DFT results

| Formula | Space group | Case | measured | Functional | Remark | Result |
|---|---|---|---|---|---|---|
| Mg0.75Cu0.25WO4 | P2/c | random alloy | - | r2SCAN meta-GGA | - | total spin moment per atom 0.00 μB per atom; excess volume over the linear Vegard interpolation between end members -0.6 % |
| ZrCl₃ | C2/m | - | - | r²SCAN+rVV10 | - | Young's modulus E 27.7 GPa |
| vaesite (NiS₂) | - | on the r2SCAN structure | band gap = 0.27 eV | r²SCAN+DMFT at 600 K, paramagnetic | - | calculated band gap 1.80 eV |
| SrMgSb₂ | Pnma | - | - | r²SCAN+rVV10 | - | magnesium electric field gradient (EFG) asymmetry parameter 0.56 |
| Si₂N₂O glass | - | V_O center, mean over sites | - | HSE06 hybrid DFT | this method failed its lab check in oxides; a learned potential made the glass | Hubbard correlation energy U_eff of the center with charge +1 -0.32 eV |
| V₃Ba/amorphous SiO₂ | - | - | - | r2SCAN meta-GGA | a learned potential made the glass; the effective work function missed its lab check | work per unit area to separate the interface without relaxation 2.129 J/m² |
| NiPd4Cu5 | P4/mmm | - | - | r²SCAN with spin–orbit coupling | - | MCA constant -0.21 MJ/m³; E_MCA -0.17 meV per magnetic atom |
| interface of Al₀.₆₂₅In₀.₃₇₅P with Al₀.₃₇₅In₀.₆₂₅P (substrate: GaAs(001)) | - | - | - | HSE06 with spin–orbit coupling | - | Ec(In₀.₆₂₅Al₀.₃₇₅P) - Ec(In₀.₃₇₅Al₀.₆₂₅P) 0.137 eV |
| Mn2ZnGa | P4/mmm | - | - | r²SCAN with spin–orbit coupling | - | MCA constant 0.031 MJ/m³; E_MCA 0.0054 meV per magnetic atom |
| Rh₂Pt₈Sn | C2/m | - | - | r2SCAN meta-GGA | - | rhodium electric field gradient (EFG) asymmetry parameter 0.16 |
| Pd₂AuF₁₁ | Ibam | - | - | r²SCAN+rVV10 | - | electric field gradient Vzz at Au -27.2 ×10²¹ V/m²; gold electric field gradient (EFG) asymmetry parameter 0.44; magnitude of e²qQ/h at the Au site 359 MHz; highest Au NQR frequency 185 MHz |
| MnPtZn₂ | Pmmn | - | - | r²SCAN with spin–orbit coupling | - | E_MCA 0.48 meV per magnetic atom |
| Sr2MnCrO6 | Fm-3m | - | - | r²SCAN+U | - | highest O NQR frequency 1.74 MHz |
| BiTa₃(PO₄)₆ | R3 | - | - | r2SCAN meta-GGA | - | Fröhlich polaron coupling constant for holes 13.8 |
| TbRe₂ | P6₃/mmc | - | - | r2SCAN meta-GGA | - | hyperbolic spectral bandwidth Δ(ħω) 0.00 eV |
| Y6MoSb2 | P-62m | - | - | r2SCAN meta-GGA | - | Curie transition temperature 76 K; magnetic transition temperature (MFA) 101 K; ΘCW 101 K |